Calculated properties

formula; space group; system; theory; remark; result
monoclinic ordered CdS0.5Se0.5; Pm, no. 6; cadmium-site copper (Cu_Cd) (site 1 of 6), 1 out of 12; r²SCAN+D3(BJ)-ATM; doubtful: the moment doesn't fit the electron count, so bands are partly filled on this k-mesh; "net spin moment of the cell 0.827 μB; largest spin moment on one atom 0.292 μB"
trigonal HfSnS2Se2; P3m1, no. 156; tin-site tantalum (Ta_Sn) (next to 6 Se), 1 out of 8; r²SCAN+rVV10; doubtful: the moment doesn't fit the electron count, so bands are partly filled on this k-mesh; "net spin moment of the cell 0.557 μB; largest spin moment on one atom 0.212 μB"
cubic HInO2; P213, no. 198; indium-site cadmium (Cd_In), 1 out of 8; LDA; -; "net spin moment of the cell 1 μB; largest spin moment on one atom 0.169 μB"
monoclinic Sn3PtS5Se3; Pm, no. 6; sulfur-site phosphorus (P_S) (site 1 of 5), 1 out of 10; rVV10; doubtful; "net spin moment of the cell 0.251 μB; largest spin moment on one atom 0.059 μB"
hexagonal Sr2AgCuAs2; P-6m2, no. 187; neutral arsenic vacancy (V_As) (next to 3 Cu), 24 atoms per supercell; PBEsol+D3(BJ); doubtful; "net spin moment of the cell 0.413 μB; largest spin moment on one atom 0.014 μB"
monoclinic K3Na3Pt3SbTe5; Cm, no. 8; intermediate pair; r²SCAN; -; "net spin moment of the cell 2 μB; largest spin moment on one atom 0.253 μB; interaction energy of the pair (negative for attraction) 0.018 eV"
rhombohedral ordered Sc0.4Ga0.2Al0.4N; R3m, no. 160; aluminum-site mercury (Hg_Al) (site 2 of 2), 1 out of 8; optB86b-vdW; doubtful; "net spin moment of the cell 0.375 μB; largest spin moment on one atom 0.053 μB"
Bi6TeO12; R-3; Ge substituting for Bi, 8.33% Ge; r²SCAN+D3(BJ)-ATM; -; "net spin moment of the cell 1 μB; largest spin moment on one atom 0.151 μB"
cubic SiN2; Pa-3, no. 205; silicon-site copper (Cu_Si), 1 out of 8; r²SCAN; -; "net spin moment of the cell 1 μB; largest spin moment on one atom 0.448 μB"
chalcopyrite copper aluminum telluride; -; copper-site niobium (Nb_Cu), 1 out of 8; PBEsol; doubtful: the moment doesn't fit the electron count, so bands are partly filled on this k-mesh; "net spin moment of the cell 3.5 μB; largest spin moment on one atom 1.625 μB"
trigonal Na2UF6; P-3, no. 147; sodium-site lead (Pb_Na) (site 1 of 3), 1 out of 8; Hartree-Fock; -; "net spin moment of the cell 9 μB; largest spin moment on one atom 1.768 μB"
CrAl; Fd-3m; Mn substituting for Cr, 1 in 16; PBEsol; doubtful: the moment doesn't fit the electron count, so bands are partly filled on this k-mesh; "net spin moment of the cell 0.698 μB; largest spin moment on one atom 1.176 μB"
spinel nickel germanate; -; nickel-site selenium (Se_Ni), 1 out of 8; GAM; -; "net spin moment of the cell 14 μB; largest spin moment on one atom 1.527 μB"
orthorhombic BaPbSn2O6; Pmm2, no. 25; barium-site potassium (K_Ba), 1 out of 4; r²SCAN; doubtful; "net spin moment of the cell 0.018 μB; largest spin moment on one atom 0.031 μB"
trigonal LiSrCrF6; P312, no. 149; neutral fluorine vacancy (V_F), 27 atoms per supercell; PBEsol; -; net spin moment of the cell 10 μB
monoclinic Ca7CuPt2O12; C2, no. 5; oxygen-site hydrogen (H_O) (site 3 of 6), 1 out of 24; WC; -; "net spin moment of the cell 1 μB; largest spin moment on one atom 0.475 μB"
rhombohedral NaScIn2Cl6; R3, no. 146; chlorine-site tellurium (Te_Cl) (next to 1 Na and 1 Sc), 1 out of 18; LDA; doubtful; "net spin moment of the cell 0.107 μB; largest spin moment on one atom 0.020 μB"
trigonal Sc2GaAl3N6; P3m1, no. 156; neutral scandium vacancy (V_Sc) (site 1 of 2), 48 atoms per supercell; LDA; doubtful; "net spin moment of the cell 0.000 μB; largest spin moment on one atom 0.000 μB"
wolframite-type magnesium molybdate; -; molybdenum-site zirconium (Zr_Mo), 12.5% Zr substitution; PBEsol; -; "net spin moment of the cell 2 μB; largest spin moment on one atom 0.333 μB"
β2-Na2ThF6; -; neutral hydrogen interstitial defect (H_i), 27 atoms per supercell; r²SCAN+D3(BJ); -; "net spin moment of the cell 1 μB; largest spin moment on one atom 0.347 μB"
ScInGaN3; P3m1; Cd substituting for Sc (site 2 of 2), 1 in 6; PBEsol; doubtful; "net spin moment of the cell 0.331 μB; largest spin moment on one atom 0.071 μB"
rhombohedral Sb2Se2Te; R-3m, no. 166; antimony-site nickel (Ni_Sb), 1 out of 26; r²SCAN+rVV10; doubtful: the moment doesn't fit the electron count, so bands are partly filled on this k-mesh; "net spin moment of the cell 2.038 μB; largest spin moment on one atom 1.306 μB"
cubic Ba2CrNbO6; Fm-3m, no. 225; neutral barium vacancy (V_Ba), 40 atoms per supercell; LDA+U; not the ground state; "net spin moment of the cell 10 μB; largest spin moment on one atom 2.513 μB"
MgSnP2O8; C2/m; Ga substituting for Sn, 1 in 4; PBEsol; -; "net spin moment of the cell 0.947 μB; largest spin moment on one atom 0.078 μB"